Calculated properties

We ran r2SCAN meta-GGA on the (N_i + Bi_Si) complex in silicon (charge +2, Cs symmetry, local vibrational mode: the 2nd highest of 3) and found that its fractional contribution of the defect's nitrogen atom to the kinetic energy of the mode is 0.75, its fraction of the mode's kinetic energy on a Si atom 1.71 Å from the defect's N atom is 0.12, its fraction of the mode's kinetic energy on a Si atom 1.74 Å from the defect's N atom is 0.11 and its vibration angle of the defect's N atom from a ⟨111⟩ direction is 15 °.
When the (C_i + C_i) complex in 4H-silicon carbide [P63mc, hexagonal] (4H polytype, charge 0, Cs symmetry, local vibrational mode: the 7th highest of 7, mostly of atoms other than the defect's C and C, in a phonon gap) is calculated with r2SCAN meta-GGA, the mode kinetic energy fraction on the second of the defect's two C atoms is 0.03.